DFT results

crystal & functional & remark & result \\
\hline
PtTe$_2$ (0001)/CdO (100) junction & r2SCAN+rVV10 & this method failed a lab check: work of separation & work of separation per unit area 0.61 J m-2 \\
cubic TaN (100)/ZrTe$_2$ (0001) junction & r2SCAN+rVV10 & - & work of separation per unit area 1.08 J m-2; closest atomic contact across the interface 2.95 angstrom; work function difference (TaN minus ZrTe$_2$) -1.73 eV \\
AlInN$_2$ (100) [wurtzite (11-20)]/La$_2$Si$_2$O$_7$ (001) junction & r2SCAN+rVV10 & - & work of separation per unit area 1.98 J m-2; closest atomic contact across the interface 1.72 angstrom; potential step due to the interface dipole 1.12 eV \\
Sr$_2$NI (0001)/CaSb$_2$O$_6$ (10$\bar{1}$1) junction & r2SCAN+rVV10 & - & work of separation per unit area 0.26 J m-2; closest atomic contact across the interface 3.18 angstrom; potential step due to the interface dipole -0.54 eV \\
Sr$_3$V$_2$O$_8$ (0001)/Nb$_2$O$_5$ (100) junction & r2SCAN+rVV10 & - & work of separation per unit area 1.02 J m-2; closest atomic contact across the interface 1.96 angstrom; potential step due to the interface dipole -2.95 eV \\
Ir (110)/RuSi (110) junction & r2SCAN+rVV10 & this method failed a lab check: work of separation & work of separation per unit area 5.34 J m-2 \\
K (110) coating on GaN (10$\bar{1}$0) (wurtzite type) & r2SCAN+rVV10 & this method failed its lab check & interface separation energy 0.90 J m-2; work of adhesion (lesser of the work of separation and twice the metal surface energy) 0.26 J m-2; contact angle θ 0 ° \\
Ag (001) coating on OsO$_2$ (110) (rutile type) & r2SCAN+rVV10 & - & interface separation energy 1.45 J m-2; work of adhesion (lesser of the work of separation and twice the metal surface energy) 1.45 J m-2; contact angle θ 83 °; interface distance d$_{int}$ 1.68 angstrom \\
Bi (0001) coating on TaN (11$\bar{2}$0) (ε-TaN structure) & r2SCAN+rVV10 & - & interface separation energy 0.50 J m-2; work of adhesion (lesser of the work of separation and twice the metal surface energy) 0.50 J m-2; contact angle θ 53 °; interface distance d$_{int}$ 2.73 angstrom \\
TiSi (210)/ZnO (10$\bar{1}$0) junction & r2SCAN+rVV10 & this method failed a lab check: work of separation & work of separation per unit area 1.85 J m-2 \\
Ba (110) coating on B-terminated Ta$_2$B (001) (CuAl2 type) & r2SCAN+rVV10 & - & interface separation energy 2.14 J m-2; work of adhesion (lesser of the work of separation and twice the metal surface energy) 0.80 J m-2; contact angle θ 0 °; interface distance d$_{int}$ 2.33 angstrom \\
BaNb$_4$O$_6$ (001)/Bi$_2$Se$_3$ (0001) junction & r2SCAN+rVV10 & this method failed a lab check: work of separation & work of separation per unit area 0.74 J m-2 \\
Cd (0001) coating on ZnO (11$\bar{2}$0) (wurtzite type) & r2SCAN+rVV10 & this method failed a lab check: a work of adhesion's change between two substrates & interface separation energy 0.93 J m-2; work of adhesion (lesser of the work of separation and twice the metal surface energy) 0.92 J m-2; contact angle θ 0 ° \\
Mg$_2$V$_2$O$_7$ (001)/Lu$_2$Si$_2$O$_7$ (110) junction & r2SCAN+rVV10 & - & work of separation per unit area 2.26 J m-2; closest atomic contact across the interface 2.08 angstrom; potential step due to the interface dipole 0.12 eV \\
P63/mmc LiNbO2(0001) on R-3 ZnTiO3(0001) & r2SCAN+rVV10 & - & work of separation per unit area 1.88 J m-2; closest atomic contact across the interface 2.03 angstrom; potential step due to the interface dipole -2.14 eV \\
ZrSiS (001)/CdP$_2$ (100) junction & r2SCAN+rVV10 & this method failed a lab check: work of separation & work of separation per unit area 0.40 J m-2 \\
As$_2$Te$_3$ (201)/GaSb (110) junction & r2SCAN+rVV10 & - & work of separation per unit area 0.30 J m-2; closest atomic contact across the interface 2.73 angstrom; potential step due to the interface dipole -0.08 eV \\
ScGe (010)/Cr$_2$AlC (10$\bar{1}$0) junction & r2SCAN+rVV10 & - & work of separation per unit area 1.62 J m-2; closest atomic contact across the interface 2.10 angstrom; work function difference (ScGe minus Cr$_2$AlC) -1.58 eV \\
Cd (0001)/SrGeTeO$_6$ (0001) junction & r2SCAN+rVV10 & this method failed a lab check: work of separation & work of separation per unit area 0.63 J m-2 \\
Mo (110)/SnSe (010) [Cmcm] junction & r2SCAN+rVV10 & this method failed a lab check: work of separation & work of separation per unit area 2.39 J m-2 \\
Nb$_3$Sn (111)/TiSe$_2$ (0001) junction & r2SCAN+rVV10 & - & work of separation per unit area 1.85 J m-2; closest atomic contact across the interface 2.51 angstrom; work function difference (Nb$_3$Sn minus TiSe$_2$) -1.79 eV \\
MgO$_2$H$_2$ (0001)/hexagonal MoTe$_2$ (0001) junction & r2SCAN+rVV10 & - & work of separation per unit area 0.27 J m-2; closest atomic contact across the interface 2.66 angstrom; potential step due to the interface dipole -0.23 eV \\
Pb (111) coating on W$_2$C (101) (ζ-Fe2N type) & r2SCAN+rVV10 & - & interface separation energy 2.07 J m-2; work of adhesion (lesser of the work of separation and twice the metal surface energy) 0.93 J m-2; contact angle θ 0 °; interface distance d$_{int}$ 2.17 angstrom \\
Ir(111) on ThO2(110) (fluorite structure) & r2SCAN+rVV10 & this method failed a lab check: a work of adhesion's change between two substrates & interface separation energy 1.18 J m-2; work of adhesion (lesser of the work of separation and twice the metal surface energy) 1.18 J m-2; contact angle θ 127 ° \\